Crystal, Space group, Method, Remark, Theoretical absorption threshold measured from the band-gap energy [eV], Direct optical absorption onset E_onset at 10 μm⁻¹ [eV], Coefficient of direct absorption for 589 nm light [per μm], Ideal solar conversion efficiency of a 0.5 micron thick PV cell without phonon-assisted absorption [%]
SrMoF6, P312, r²SCAN+U shifted to the HSE06 gap, -, 3.20, 5.74, 0.00, 0.3
Na2NdPmTe4, P2/m, r²SCAN+rVV10 shifted to the HSE06 gap, 4f levels left out, 0.94, 2.71, 0.00, 5.9
PbSbO2At, Cmcm, r²SCAN shifted to the HSE06 gap, -, 0.59, 3.35, 0.00, 6.5
BaIn₄Se₇, "Pmn2₁, no. 31", r²SCAN+rVV10 shifted to the HSE06 gap, -, 0.17, 2.87, 0.32, 17.3